the alpha-germanium telluride(11-20) surface in R3m (6.2-Å-thick slab) was studied in HSE06@PBE, where its EA equals 4.15 eV. Experiment gives GeTe (R3m) an electron affinity of 4.2 eV (2e+20 carriers per cm³, from Al-Al2O3-GeTe junction, tunnelling).